Simulation summary

PBE0-D3(BJ)/SMD//B3LYP-D4 run on Si-N bond breaking in silicon nitride (modeled by the cluster Si(NHSiH₃)₃-NH₂) by an aqueous etchant of HF plus HCl, 3 additional explicit water molecules, 1 M preassociated etchant, associative pathway (remark: this method missed its lab check; ωB97M-V's Si-N barriers are far below those from measured etch rates) finished: Gibbs energy barrier at 25 °C (largest rise from the reactants or any minimum reached first) = 40.5 kJ/mol, log10 of the Eyring rate per bond in s⁻¹ (25 °C, 1 mol/L of preassociated etchant) = 5.7
LC-ωPBE-D3(BJ)/SMD//B3LYP-D4 run on wet-etch step in which aqueous F⁻ with NH₄⁺ cleaves the Si-Si bond of Si(SiH₃)F₂-SiH₃ (cluster model of Si), extra explicit H2O: 3, etchant: 1 mol/L, preassociated, mechanism: associative, path: alternative to lowest found (remark: this method missed its lab check; rough, as a constrained structure stands in for a saddle) finished: Gibbs energy barrier at 25 °C (largest rise from the reactants or any minimum reached first) = 80.6 kJ/mol
r²SCAN-D4/SMD//B3LYP-D4 run on F⁻-induced Si–Ge bond scission in the SiGe model cluster SiH₂(GeH₃)-GeH₃ in water, 3 additional explicit water molecules, 1 M etchant, associative pathway, not the lowest path found (remark: this method missed its lab check; rough, as a constrained structure stands in for a saddle; ωB97M-V's barriers for Ge and SiGe are far above those from measured etch rates) finished: Gibbs energy barrier at 25 °C (largest rise from the reactants or any minimum reached first) = 77.9 kJ/mol
r²SCAN-D4/SMD//B3LYP-D4 run on aqueous cleavage of the Ge-O bond of GeH(GeH3)2-OH (a cluster model of germanium) by F⁻, 3 additional explicit water molecules, 1 M etchant, associative pathway, not the lowest path found (remark: this method missed its lab check; rough, as a constrained structure stands in for a saddle) finished: Gibbs energy barrier at 25 °C (largest rise from the reactants or any minimum reached first) = 77.2 kJ/mol
r²SCAN-D4/SMD//B3LYP-D4 run on Si–Br bond cleavage in SiH₃-Br by HF in aqueous solution, explicit solvation by 3 further H2O, 1 mol dm⁻³ etchant, direct mechanism involving no adduct, as an alternative to the lowest route found (remark: this method missed its lab check) finished: Gibbs energy barrier at 25 °C (largest rise from the reactants or any minimum reached first) = 28.2 kJ/mol
LC-ωPBE-D3(BJ)/SMD//B3LYP-D4 run on oxidation of the Si-Si bond in the silicon cluster model SiF₃-Si(SiH₃)₃ by H₂O₂ in aqueous solution, microsolvated by 3 additional H2O, c(etchant) = 1 mol/L, oxidation in multiple steps (remark: this method missed its lab check) finished: Gibbs energy barrier at 25 °C (largest rise from the reactants or any minimum reached first) = 74.5 kJ/mol, log10 of the Eyring rate per bond in s⁻¹ (25 °C, 1 mol/L of etchant) = -0.3
LC-ωPBE-D3(BJ)/SMD//B3LYP-D4 run on the aqueous cleavage of the Si-Cl bond of Si(OSiH3)3-Cl (a cluster model of SiO2 with leftover Cl) by water, 3 further explicit waters, in pure water, direct path with no adduct (remark: this method missed its lab check) finished: Gibbs energy barrier at 25 °C (largest rise from the reactants or any minimum reached first) = 50.4 kJ/mol, log10 of the Eyring rate per bond in s⁻¹ (25 °C, in pure water) = 4.0
LC-ωPBE-D3(BJ)/SMD//B3LYP-D4 run on the aqueous cleavage of the V-O bond of VO(OH)2-OVO(OH)2 (a cluster model of V2O5) by water, 3 further explicit waters, in pure water, hydrolysis (remark: this method missed its lab check; the metal has fewer neighbors than in many solids, so may react far more easily than its film; the metal may hold too few waters; ωB97M-V's barriers on metals are below measured ones; forms with a further bridge, which can be much lower, were left out) finished: Gibbs energy barrier at 25 °C (largest rise from the reactants or any minimum reached first) = 65.1 kJ/mol, log10 of the Eyring rate per bond in s⁻¹ (25 °C, in pure water) = 1.4